Computed values

Crystal  Space group  System  Functional  Remark  Result
hexagonal GaN  -  F_N-V_Ga, total magnetic moment 1 μB for q = +2 and 2 μB for q = +1  r²SCAN  the spin is unsure; may be a broken-symmetry spin state; one charge would lose its carrier to a band; such energies were too low in their lab check  classical (Franck-Condon) emission energy for radiative electron capture at charge +2 2.13 eV; vertical valence-band-to-defect transition energy, initial charge +2 0.24 eV
4H-SiC  P63mc  Mo on Si's site, on the quasi-cubic site of Si, net spin 0 μB at charge +2 and 1 μB at charge +1  DD-r²SCAN  such values missed their lab check  classical (Franck-Condon) emission energy for radiative electron capture at charge +2 2.52 eV; vertical photoionization energy for electron emission from charge state +1 3.20 eV; classical (Franck-Condon) emission energy for radiative hole capture at charge +1 0.31 eV; vertical valence-band-to-defect transition energy, initial charge +2 0.98 eV